underdense amorphous InGaZnO4 of density 5.24 g/cm³, Zn atom (neighbours O at 1.95, 1.96, 1.99 and 2.01 Å; nearest metal In at 2.89 Å; 2.93 Å from the defect) at interstitial H (charge +1; as a hydroxyl; nearest metals Ga at 2.4 Å, Zn at 2.5 Å, In at 2.9 Å, Zn at 2.9 Å and Zn at 3.0 Å) / LAK on r²SCAN geometries (remark: such values missed their lab check; a learned potential made the glass; includes a lasting rearrangement of the glass) / quadrupole coupling C_Q of ⁶⁷Zn: 28.5 MHz / field-gradient asymmetry η: 0.07